clean W(110) vs. a-Si3N4 bearing 4.3 NH2/nm² and 4.3 NH/nm², initial uptake of (cyclopentadienyl)trimethoxohafnium after the inhibitor aniline (100 Pa; a layer with a one-molecule gap in each cell wherever it stays), 10 Pa precursor partial pressure by transition-state theory on rev-vdW-DF2//r2SCAN+rVV10 (no better than guessing on published processes) (remark: this method missed its lab check on sticking probabilities; first steps on ideal surfaces, not a film's selectivity; one patch of a glass that a learned potential made; the slab has a lower form; this approach missed its lab check on selectivity; uptake on W(110) may be too high) → log10[uptake rate on W(110) / uptake rate on Si3N4] at 150 °C 5.4, log10[uptake rate on W(110) / uptake rate on Si3N4] at 250 °C 6.0, log10[uptake rate on W(110) / uptake rate on Si3N4] at 350 °C 6.5